Compound; Symmetry; System; Method; Remark; Result
hexagonal TiPdNiAl; P-6m2; -; PET-OMat-S (machine-learned potential); -; "elastic stiffness constant C44 34.38 GPa; Poisson's ratio ν_H in the Hill approximation 0.348; longitudinal wave velocity of the polycrystalline aggregate 5.640 km s⁻¹; polycrystalline shear wave velocity 2.721 km s⁻¹; Θ_D (elastic) 371.5 K"
tetragonal Ce2Pt4ZnSn3; P-4m2; -; DFT-PBEsol; -; formation energy per atom -0.74 eV/atom
trigonal Mg2CdZnO4; P3m1; +2.4% biaxial strain in (0001), no Poisson relaxation; DFT-PBEsol; doubtful; ε_s 9.2
PdCoSn6; R-3; -; DFT-PBEsol; -; average volume per atom 23.2 A^3/atom
monoclinic Zr3S4Te2; C2/m; -; rVV10; -; lowest zone-center optical phonon frequency (negative if imaginary) 54.86 cm-1
trigonal Ti3SnS5Se3; P3m1; at the lattice parameters of Hf3SnS5Se3; r2SCAN+rVV10; -; "mean nearest-neighbour distance 2.545 Å; average nearest-neighbor distance at the 6-coordinate Ti site 2.509 Å"
HfMoZr2Si4; Pmmm; -; DFT-PBEsol; -; average volume per atom 16.5 A^3/atom
tetragonal Co3Pt2Pd2Ni; P-4m2; -; DFT-r2SCAN; -; magnetization M 1.08 μ_B/atom